Simulation summary

We ran r²SCAN on HSE06 geometries on Ru on Ti's site in rutile TiO2 (P42/mnm) (charge +3, spin 1/2, about Cs symmetry) and found that its combined contribution of all oxygen atoms to the net spin magnetisation is 0.24 electrons, its combined contribution of all ruthenium atoms to the net spin magnetisation is 0.70 electrons and its combined contribution of all titanium atoms to the net spin magnetisation is 0.06 electrons.
When the V_{O}–V_{O} pair in ZrSiO4 (zirconium(IV) silicate) (I4_1/amd, #141) (charge +1, spin 1/2, about C2v symmetry) is calculated with DD-PBE0 on HSE06 geometries, the combined contribution of all oxygen atoms to the net spin magnetisation is 0.27 electrons, the combined contribution of all silicon atoms to the net spin magnetisation is 0.37 electrons and the combined contribution of all zirconium atoms to the net spin magnetisation is 0.36 electrons.
We ran HSE06 on Re on Sn's site in rutile SnO2 (P42/mnm) (charge +2, spin 1/2, about D2h symmetry) and found that its combined contribution of all oxygen atoms to the net spin magnetisation is 0.17 electrons, its combined contribution of all rhenium atoms to the net spin magnetisation is 0.77 electrons and its combined contribution of all tin atoms to the net spin magnetisation is 0.06 electrons.
When Ta on Zr's site in monoclinic ZrO2 (P21/c) (charge 0, spin 1/2, about C1 symmetry) is calculated with DD-PBE0 on HSE06 geometries, the combined contribution of all oxygen atoms to the net spin magnetisation is 0.24 electrons, the combined contribution of all tantalum atoms to the net spin magnetisation is 0.64 electrons and the combined contribution of all zirconium atoms to the net spin magnetisation is 0.11 electrons.